DFT results

Crystal & Symmetry & System & Method & Remark & Result & experimental value \\
\hline
TaW$_{2}$(001) surface & #69 & d$_{slab}$ = 13.5 Å & rev-vdW-DF2 & - & density of states within about 0.2 eV of the Fermi level 0.607 states/eV per atom & - \\
lanthanum nickel borocarbide(100) surface & #139 & d$_{slab}$ = 5.7 Å & DFT-PBE & - & density of states within about 0.2 eV of the Fermi level 0.545 states/eV per atom & - \\
La$_{2}$Bi & #139 & - & DFT-PBEsol & - & density of states within about 0.2 eV of the Fermi level 1.341 states/eV per atom & - \\
PtGe2 & Pnnm & - & rSCAN & - & density of states within about 0.2 eV of the Fermi level 0.354 states/eV per atom & - \\
Ru$_{4}$CoNiAl$_{6}$(010) surface & #65 & d$_{slab}$ = 18.5 Å & DFT-PBEsol & - & density of states within about 0.2 eV of the Fermi level 0.641 states/eV per atom; spin polarisation near the Fermi level -7.12 %; largest spin moment on one atom 0.338 μB & - \\
MoSi2-type Au$_{2}$Al(001) surface & - & d$_{slab}$ = 8.7 Å & DFT-PBEsol & - & density of states within about 0.2 eV of the Fermi level 0.333 states/eV per atom & - \\
RuCo$_{5}$(100) surface & #12 & d$_{slab}$ = 12.2 Å & DFT-PBEsol & doubtful & density of states within about 0.2 eV of the Fermi level 1.303 states/eV per atom & - \\
half-Heusler MnPtSb & - & - & DFT-PBE & - & density of states within about 0.2 eV of the Fermi level 0.311 states/eV per atom; mean Fermi velocity 6.993 10⁵ m/s; spin polarisation near the Fermi level 62.72 %; largest spin moment on one atom 3.887 μB & ordered moment = 4.02 μB (half-Heusler, for Mn, spin moment only, XMCD sum rules) \\
indium bismuthide & #129 & - & DFT-PBEsol & - & density of states within about 0.2 eV of the Fermi level 0.274 states/eV per atom & - \\
C11b tungsten disilicide(001) surface & - & d$_{slab}$ = 11.8 Å & DFT-PBEsol & - & density of states within about 0.2 eV of the Fermi level 0.531 states/eV per atom & - \\
InScNBi(11-20) surface & #156 & d$_{slab}$ = 3.6 Å & DFT-PBE & doubtful: the cells may differ in a second way, such as a distortion that only some of them made, so their differences needn't come from the stated change & density of states within about 0.2 eV of the Fermi level 0.546 states/eV per atom & - \\
AlCu & P-6m2 & (11-20) surface, 5.5 Å film & DFT-r2SCAN & doubtful & density of states within about 0.2 eV of the Fermi level 0.453 states/eV per atom & - \\